Crystal & Symmetry & System & Method & Remark & Result \\
\hline
amorphous InGaZnO$_{4}$ quenched at 270 K/ps & - & O atom (bonded to 2 Ga and 1 Zn; 3.25 Å from the defect) at interstitial H (charge -1; as a hydroxyl; nearest metals Zn at 2.4 Å, Ga at 2.4 Å, Ga at 2.5 Å, In at 2.7 Å and Zn at 2.7 Å) & HSE06 on r2SCAN geometries & such values missed their lab check; a learned potential made the glass; the structure isn't a minimum in HSE06; it may ionize in a larger cell; metals trap two of the electrons, and in HSE06 such forms are almost never as stable as charge +1 & C_Q(¹⁷O) 5.38 MHz \\
O2 Si1 & P3$_{1}$21 & α-quartz type, under purely uniaxial tensile stress along [0001] & r2SCAN & - & dilatation at 27.5% applied strain in tension 11.1 %; dilatation at 30% applied strain in tension 11.3 %; dilatation at 32.5% applied strain in tension 11.8 %; dilatation at 35% applied strain in tension 12.2 %; dilatation at 37.5% applied strain in tension 12.5 %; dilatation at 40% applied strain in tension 13.2 % \\